DFT results

When interstitial C (C$_{i}$) in AlN (total magnetization (μB): 1 for q = +1, 2 for q = 0) is calculated with r²SCAN (remark: the spin is unsure; such energies were too low in their lab check), the vertical photoluminescence energy for electron capture at charge +1 is 1.70 eV, the vertical photoionization energy for electron emission from charge state 0 is 3.74 eV, the E$_{em}$^vert (h⁺ capture, initial q = 0) is 1.16 eV and the vertical photoionisation energy for hole release from charge state +1 is 3.20 eV.
We ran r²SCAN on interstitial O in alpha-quartz SiO2 (P3221) (net spin 1 μB at charge -1 and 0 μB at charge -2, in a metastable form at charge -2) (remark: such energies were too low in their lab check) and found that its vertical photoluminescence energy for electron capture at charge -1 is 0.55 eV, its vertical photoionization energy for electron emission from charge state -2 is 4.33 eV, its E$_{em}$^vert (h⁺ capture, initial q = -2) is 2.28 eV and its vertical photoionisation energy for hole release from charge state -1 is 6.06 eV.
When a Ga-for-Si substitution (Ga$_{Si}$) in beta-Si$_3$N$_4$ (total magnetization (μB): 1 for q = 0, 0 for q = -1) is calculated with HISS (remark: such values missed their lab check), the vertical photoluminescence energy for electron capture at charge 0 is 4.51 eV, the vertical photoionization energy for electron emission from charge state -1 is 6.45 eV, the E$_{em}$^vert (h⁺ capture, initial q = -1) is 0.17 eV and the vertical photoionisation energy for hole release from charge state 0 is 2.11 eV.
We ran HISS on substitutional C adjacent to a vacancy (C$_{Ge}$–V$_{Ge}$) in Ge (total magnetization (μB): 2 for q = -2, 1 for q = -3) (remark: the spin is unsure; such values missed their lab check) and found that its vertical photoluminescence energy for electron capture at charge -2 is 0.07 eV, its vertical photoionization energy for electron emission from charge state -3 is 0.34 eV, its E$_{em}$^vert (h⁺ capture, initial q = -3) is 0.72 eV and its vertical photoionisation energy for hole release from charge state -2 is 1.00 eV.
When interstitial H in 4H-SiC (P63mc) (net spin 1 μB at charge 0 and 0 μB at charge -1, in a metastable form at charge -1) is calculated with HSE06 (remark: one charge is never the lowest (negative U); such energies were too low in their lab check), the vertical photoluminescence energy for electron capture at charge 0 is 1.19 eV, the vertical photoionization energy for electron emission from charge state -1 is 2.54 eV, the E$_{em}$^vert (h⁺ capture, initial q = -1) is 0.60 eV and the vertical photoionisation energy for hole release from charge state 0 is 1.96 eV.
We ran DD-r²SCAN on interstitial Au (Au$_{i}$) in sapphire (Al$_2$O$_3$) (total magnetization (μB): 1 for q = +2, 0 for q = +1) (remark: the same atoms are lower as another defect; it has rearranged away from the named sites; such values missed their lab check) and found that its vertical photoluminescence energy for electron capture at charge +2 is 4.48 eV, its vertical photoionization energy for electron emission from charge state +1 is 7.67 eV, its E$_{em}$^vert (h⁺ capture, initial q = +1) is 2.48 eV and its vertical photoionisation energy for hole release from charge state +2 is 5.67 eV.
When a La-for-Hf substitution adjacent to the O vacancy (La$_{Hf}$–V$_{O}$) in m-HfO$_2$ (O site with 3 Hf ligands, mean bond length 2.08 Å, net spin moment 0 μB when the charge is -1 and 1 μB when it is -2) is calculated with HISS (remark: the host also self-traps holes; such values missed their lab check), the E$_{em}$^vert (h⁺ capture, initial q = -2) is 5.38 eV.
We ran HSE06 on a Pt-for-Hf substitution (Pt$_{Hf}$) in ordered Hf$_{0.5}$Zr$_{0.5}$O$_2$ (No. 7) (total magnetization (μB): 1 for q = -5, 0 for q = -6) (remark: it has rearranged away from the named sites; one charge is never the lowest (negative U); an unsure charge correction; such energies were too low in their lab check) and found that its vertical photoluminescence energy for electron capture at charge -5 is 0.37 eV and its vertical photoionization energy for electron emission from charge state -6 is 2.43 eV.
When the Hf vacancy (V$_{Hf}$) in hafnon (HfSiO$_4$) (total magnetization (μB): 1 for q = -1, 0 for q = -2) is calculated with HISS (remark: one charge is never the lowest (negative U); such values missed their lab check), the vertical photoluminescence energy for electron capture at charge -1 is 4.30 eV, the vertical photoionization energy for electron emission from charge state -2 is 7.58 eV, the E$_{em}$^vert (h⁺ capture, initial q = -2) is 0.63 eV and the vertical photoionisation energy for hole release from charge state -1 is 3.90 eV.
When a Li-for-Zn substitution (Li$_{Zn}$) in ZnO (total magnetization (μB): 1 for q = 0, 0 for q = -1) is calculated with HSE06 (remark: this level is far from its measurements; such energies were too low in their lab check), the vertical photoluminescence energy for electron capture at charge 0 is 1.44 eV and the vertical photoionisation energy for hole release from charge state 0 is 1.10 eV.
We ran HISS on substitutional Rh (Rh$_{Si}$) in Si (total magnetization (μB): 0 for q = +1, 1 for q = 0) (remark: such values missed their lab check) and found that its vertical photoluminescence energy for electron capture at charge +1 is 0.54 eV, its vertical photoionization energy for electron emission from charge state 0 is 0.93 eV, its E$_{em}$^vert (h⁺ capture, initial q = 0) is 0.49 eV and its vertical photoionisation energy for hole release from charge state +1 is 0.88 eV.
When interstitial C (C$_{i}$) in monoclinic Ga$_2$O$_3$ (total magnetization (μB): 0 for q = +2, 1 for q = +1) is calculated with HSE06 (remark: one charge is never the lowest (negative U); the host also self-traps holes; such energies were too low in their lab check), the E$_{em}$^vert (h⁺ capture, initial q = +1) is 2.28 eV.
When Zn on the Ga site (Zn$_{Ga}$) in InGaZnO$_4$ (No. 10) (ordered cations, spin moment of 2 μB in the +1 charge state and 1 μB in the 0 charge state, with the +1 state in a metastable geometry) is calculated with r²SCAN (remark: one charge would lose its carrier to a band; depends on the cell's size; such energies were too low in their lab check), the vertical photoluminescence energy for electron capture at charge +1 is 1.61 eV and the vertical photoionisation energy for hole release from charge state +1 is 0.19 eV.
When In on Ga's site next to a vacancy of N in wurtzite GaN (P63mc) (net spin 0 μB at charge +3 and 1 μB at charge +2) is calculated with DD-r²SCAN (remark: such values missed their lab check), the vertical photoluminescence energy for electron capture at charge +3 is 2.52 eV and the vertical photoionisation energy for hole release from charge state +3 is 1.17 eV.
We ran DD-r²SCAN on interstitial F in monoclinic ZrO2 (P21/c) (net spin 1 μB at charge 0 and 0 μB at charge -1, in a metastable form at charge -1) (remark: such values missed their lab check) and found that its vertical photoluminescence energy for electron capture at charge 0 is 2.02 eV and its vertical photoionization energy for electron emission from charge state -1 is 5.47 eV.
When a vacancy of O in hexagonal La2O3 (P-3m1) (on the O site with 6 La neighbours at a mean 2.73 Å, net spin 0 μB at charge 0 and 1 μB at charge -1) is calculated with HSE06 (remark: one charge is never the lowest (negative U); the host also self-traps holes; such energies were too low in their lab check), the E$_{em}$^vert (h⁺ capture, initial q = -1) is 4.06 eV.
When a Zn-for-Si substitution (Zn$_{Si}$) in Si$_2$N$_2$O (No. 36) (net spin moment: 3 μB for charge +1, 2 μB for charge 0, metastable defect configuration for charge 0) is calculated with r²SCAN (remark: the spin is unsure; such energies were too low in their lab check), the vertical photoluminescence energy for electron capture at charge +1 is 5.05 eV and the vertical photoionisation energy for hole release from charge state +1 is 0.58 eV.
We ran DD-r²SCAN on a Ni-for-In substitution (Ni$_{In}$) in bixbyite In$_2$O$_3$ (In site with 6 O ligands, mean bond length 2.18 Å, net spin moment 1 μB when the charge is 0 and 2 μB when it is -1) (remark: such values missed their lab check) and found that its vertical photoluminescence energy for electron capture at charge 0 is 0.74 eV and its vertical photoionization energy for electron emission from charge state -1 is 2.80 eV.